Simulation summary

ωB97M-V//ωB97X-D3(BJ) predicts that the gas-phase release of a singly charged hydrogen cation from (CF3)2CHOH⁺ to form (CF3)2COH (parent molecule: hexafluoroisopropanol) (remark: not checked against measurements) has a dissociation energy at 0 K of 6.16 eV. ωB97M-V//ωB97X-D3(BJ) predicts that the gas-phase dissociation Ti(OEt)4⁻ → Ti(OEt)3 + OEt⁻ (remark: not checked against measurements) has a dissociation energy at 0 K of 2.87 eV.